| compound | case | functional | remark | isotropic ¹⁷O hyperfine coupling [MHz] | principal ¹⁷O hyperfine value (smallest in size) [MHz] | principal ¹⁷O hyperfine value (middle in size) [MHz] | principal ¹⁷O hyperfine value (largest in size) [MHz] |
|---|---|---|---|---|---|---|---|
| InGaZnO₄ (amorphous, low density, 5.53 g/cm³) | O atom (neighbours Ga at 1.87 Å (which has 3 O), Ga at 1.89 Å (4 O), In at 2.06 Å (6 O); 2.97 Å from the defect) at an O vacancy (charge +1; the missing O was bonded to 3 In and 1 Ga; nearest metals Ga at 1.8 Å, In at 2.3 Å, In at 2.5 Å, In at 2.7 Å and Ga at 3.3 Å) | LAK on r2SCAN geometries | not checked against measurements; a learned potential made the glass; this form is never the stable one in HSE06 | -34.6 | -24.4 | -24.8 | -54.7 |